Calculated properties

bilayer of boron phosphide on MoSSe (S-Mo-Se from the bottom) in AbA Cb stacking, anion positions in capital letters, lowest plane first, strained to remove the lattice mismatch by rev-vdW-DF2 (remark: not checked against measurements; sensitive to the choice of valence shells) => energy relative to AbA Ba stacking -23.92 meV per unit cell, interlayer spacing between the facing atomic planes 3.371 Å